First-principles data

BaTm2CoO5 (Pnma) | r2SCAN+U | nearest neighbours (Co–O): 2.00 Å | nearest neighbours (Tm–O): 2.26 Å | nearest neighbours (Ba–O): 2.70 Å
MgC2O4 (P21/c, #14) | DFT (r2SCAN) | nearest neighbours (C–O): 1.25 Å | nearest neighbours (Mg–O): 2.00 Å
GaLi3P2 (Ibam, #72) | DFT (r2SCAN) | nearest neighbours (Ga–P): 2.41 Å | nearest neighbours (Li–P): 2.51 Å
Zn4Zr5Si4 (I4/m, #87) | DFT (r2SCAN) | nearest neighbours (Zn–Si): 2.51 Å | nearest neighbours (Zr–Si): 2.72 Å
FeKCl3 (C2/m, #12) | r2SCAN+U+rVV10 | nearest neighbours (Fe–Cl): 2.27 Å | nearest neighbours (K–Cl): 3.15 Å
ZrTiIr (Imma) | DFT (r2SCAN) | nearest neighbours (Ti–Ir): 2.62 Å | nearest neighbours (Zr–Ir): 2.95 Å
TcCoO5 (C2/c, #15) | r2SCAN+U | nearest neighbours (Tc–O): 1.71 Å | nearest neighbours (Co–O): 1.76 Å
K2Fe2S3O12 (P212121, #19) | r2SCAN+U | nearest neighbours (S–O): 1.47 Å | nearest neighbours (Fe–O): 2.03 Å | nearest neighbours (K–O): 2.70 Å
CuNi2W (P4/mmm, #123) | DFT (r2SCAN) | nearest neighbours (Ni–Cu): 2.48 Å | nearest neighbours (W–Ni): 2.60 Å
SrMg9Ag3 (C2/m) | DFT (r2SCAN) | nearest neighbours (Ag–Ag): 2.84 Å | nearest neighbours (Mg–Ag): 2.84 Å | nearest neighbours (Sr–Mg): 3.54 Å
LaFe2Al5 (Immm) | DFT (r2SCAN) | nearest neighbours (Fe–Al): 2.35 Å | nearest neighbours (La–Fe): 3.20 Å
Mg2Ag5Zn2 (P-6m2) | DFT (r2SCAN) | nearest neighbours (Ag–Zn): 2.63 Å | nearest neighbours (Mg–Ag): 2.63 Å
EuCa2SbO6 (Pc, #7) | DFT (r2SCAN) | nearest neighbours (Sb–O): 1.98 Å | nearest neighbours (Ca–O): 2.25 Å | nearest neighbours (Eu–O): 2.31 Å
MnSO4 (Pmn21) | r2SCAN+U | nearest neighbours (S–O): 1.46 Å | nearest neighbours (Mn–O): 2.14 Å
Cu3AgO4 (P42/m, #84) | DFT (r2SCAN) | nearest neighbours (Cu–O): 1.85 Å | nearest neighbours (Ag–O): 2.36 Å
Pt5Pd4Mo (P4/mmm, #123) | DFT (r2SCAN) | nearest neighbours (Mo–Pt): 2.73 Å | nearest neighbours (Pd–Pd): 2.76 Å | nearest neighbours (Pt–Pt): 2.76 Å
InZnMg2 (Pmmm, #47) | DFT (r2SCAN) | nearest neighbours (Mg–Mg): 2.93 Å | nearest neighbours (Mg–Zn): 2.97 Å | nearest neighbours (Mg–In): 3.07 Å
SnPTe3 (Pc, #7) | r2SCAN+rVV10 | nearest neighbours (P–P): 2.25 Å | nearest neighbours (P–Te): 2.44 Å | nearest neighbours (Sn–Te): 3.03 Å
AlCo8Fe4Si3 (R-3m, #166) | DFT (r2SCAN) | nearest neighbours (Fe–Co): 2.38 Å | nearest neighbours (Co–Si): 2.39 Å | nearest neighbours (Co–Al): 2.45 Å
PuScLi2O6 (R3, #146) | r2SCAN+U | nearest neighbours (Li–O): 1.99 Å | nearest neighbours (Pu–O): 2.00 Å | nearest neighbours (Sc–O): 2.08 Å
NaGe2O6As (C2/c, #15) | DFT (r2SCAN) | nearest neighbours (Ge–O): 1.72 Å | nearest neighbours (As–O): 1.82 Å | nearest neighbours (Na–O): 2.24 Å
Ag2CuLa3 (Cmmm, #65) | DFT (r2SCAN) | nearest neighbours (La–Cu): 3.12 Å | nearest neighbours (La–Ag): 3.27 Å
PuAgCaCl6 (P-31c, #163) | r2SCAN+rVV10 | nearest neighbours (Ca–Cl): 2.72 Å | nearest neighbours (Pu–Cl): 2.72 Å | nearest neighbours (Ag–Cl): 2.76 Å
ordered AgGa0.5Al1.5 (P63/mmc, #194) | DFT (r2SCAN) | nearest neighbours (Ag–Al): 2.76 Å | nearest neighbours (Ga–Al): 2.76 Å
Ni3Na3AsO8 (P-1, #2) | r2SCAN+U | nearest neighbours (As–O): 1.82 Å | nearest neighbours (Ni–O): 1.91 Å | nearest neighbours (Na–O): 2.27 Å
Ca2MnRuO6 (P21/m) | r2SCAN+U | nearest neighbours (Mn–O): 1.94 Å | nearest neighbours (Ru–O): 1.94 Å | nearest neighbours (Ca–O): 2.30 Å
PtCoLa2Ge4 (Amm2, #38) | DFT (r2SCAN) | nearest neighbours (Co–Ge): 2.34 Å | nearest neighbours (Pt–Ge): 2.46 Å | nearest neighbours (La–Ge): 3.18 Å
Ta6PaCl18 (R-3, #148) | r2SCAN+rVV10 | nearest neighbours (Ta–Cl): 2.45 Å | nearest neighbours (Pa–Cl): 2.66 Å
BiSbO4 (P21/c, #14) | DFT (r2SCAN) | nearest neighbours (Sb–O): 1.93 Å | nearest neighbours (Bi–O): 2.28 Å
AlGa2PtSc3Ge2 (Amm2, #38) | DFT (r2SCAN) | nearest neighbours (Pt–Al): 2.54 Å | nearest neighbours (Al–Ge): 2.58 Å | nearest neighbours (Ga–Ge): 2.59 Å | nearest neighbours (Sc–Pt): 2.78 Å
CoZr2Hf (Cmcm, #63) | DFT (r2SCAN) | nearest neighbours (Hf–Co): 2.59 Å | nearest neighbours (Zr–Co): 2.60 Å
Sr3LuRhO6 (R-3c) | DFT (r2SCAN) | nearest neighbours (Rh–O): 2.08 Å | nearest neighbours (Lu–O): 2.23 Å | nearest neighbours (Sr–O): 2.50 Å